Simulation summary

B2 cobalt monoaluminide by GGA-PBEsol -> density of states within about 0.2 eV of the Fermi level 0.424 states/eV per atom, mean Fermi velocity 3.219 10⁵ m/s
TaSF₂ (space group No. 123) by r²SCAN -> density of states within about 0.2 eV of the Fermi level 0.454 states/eV per atom, mean Fermi velocity 5.123 10⁵ m/s